GaAlBiSb (Cc) by PBEsol => bulk modulus 47 GPa
Al1 As2 In5 Sb4 (#156), biaxially strained by +1% in the (0001) plane by r²SCAN => volume 32.4 Å³/atom
C3 Ir2 N1 Pb4 Pt2 (#69) by PET-OMat-S (machine-learned potential) => formation energy 0.65 eV/atom
Cs1 Mg1 P3 Zn3 (#25) by r²SCAN => formation energy -0.52 eV/atom
ordered SnS<sub>0.4</sub>Te<sub>0.6</sub> (#8) by r²SCAN (remark: doubtful) => electron effective mass 0.15 m_e
N3 Nb4 Ti2 (#8) by PET-OMAD-S (machine-learned potential) => bulk modulus 217 GPa
ordered BaMg<sub>0.25</sub>Zn<sub>0.75</sub>Ge (#121) by r²SCAN (remark: without LO-TO splitting) => highest zone-center phonon 262 cm-1
Pt1 Rh1 (#221) by TM => volume 14.7 Å³/atom
Au1 Ba2 Sb1 (#166) by r²SCAN => volume 35.3 Å³/atom
Al2 Cu3 Ru1 (#65) by r2SCAN+rVV10 => volume 12.6 Å³/atom
B1 Be2 F2 Fr1 O3 (#155) by BEEF-vdW => hole mass (harmonic mean over directions) 2.618 m_e, shear modulus (Hill average) 33.77 GPa, Young's modulus (Hill average) 83.86 GPa, elastic constant C11 178.5 GPa, elastic constant C12 48.54 GPa
HgSnCl6 (R-3) by LDA => volume 23.5 Å³/atom
Zr2BiSb (R3m), -1.5% uniaxial strain along [0001] by HSE06 => volume 25.3 Å³/atom
Cu1 Ti1 Zn1 (#99), same cell size and shape as TiRhZn by r²SCAN => mean distance to the nearest neighbour 2.624 Å, mean distance from the Cu site to its first shell of neighbours 2.800 Å
Ag1 F6 S1 (#225) by PBEsol => Poisson's ratio (Hill average) 0.380
SrPbSO6 (P312) by PBEsol (remark: without LO-TO splitting) => highest zone-center phonon 694 cm-1
As2O3 (P-421c) by r²SCAN => density 3.925 g/cm³, mean distance to the nearest neighbour 1.798 Å, lattice constant a 8.044 Å, lattice constant c 5.174 Å, mean distance from the As site to its 5 nearest neighbours 2.238 Å [experiment: As2O3 (arsenolite, Fd-3m): density = 3.869 g/cm³ (298 K, X-ray cell volume)]
ordered Ga<sub>0.8</sub>Al<sub>0.2</sub>As<sub>0.6</sub>Sb<sub>0.4</sub> (#160), biaxially strained by -2.4% in the (10-10) plane by HISS => computed band gap 0.69 eV
HfZr2Ru3 (P4/mmm) by WC => density of states within about 0.4 eV of the Fermi level 0.358 states/eV per atom
ordered Hf<sub>0.5</sub>Zr<sub>0.5</sub>SeTe (#12) by HSE06+D3(BJ) => formation energy -1.26 eV/atom
ScLiGaAl (Pmmm) by HSE06 => computed band gap 0.00 eV
ordered HfS<sub>0.5</sub>Se<sub>0.5</sub>Te (#156) by optB88-vdW (remark: without LO-TO splitting) => highest zone-center phonon 274 cm-1
C2 Li1 S2 (#12) by vdW-DF3-opt1 => hole mass (harmonic mean over directions) 0.714 m_e
ordered ZnSn<sub>0.5</sub>Ge<sub>0.5</sub>As<sub>2</sub> (#82) by PBEsol => volume 23.7 Å³/atom